crystal; symmetry; system; method; result
CaSc2Te4; C2/m; temperature: 300, bands: hse06, carriers: holes, doping: 19; strained cells' levels (r2SCAN, without spin-orbit coupling); hole deformation potential 2.3 eV
Zr3Tc2Ga; P-3m1; -; DFT-r2SCAN; formation enthalpy -0.52 eV/atom